First-principles data

Cu2Bi2TiO4SeS (Cmcm) / r2SCAN / theoretical minimum direct energy gap 0.449 eV
Ca4Bi2O (I4/mmm) / TPSSh / theoretical minimum direct energy gap 1.702 eV
trigonal Zn₇MgSe₇Te (P3m1) / HSE06 / theoretical minimum direct energy gap 1.464 eV
trigonal Hg₂Zn₄S₃Se₃ (P3m1) / HSE06 / theoretical minimum direct energy gap 1.518 eV / harmonic mean of the directional hole effective masses 0.348 m_0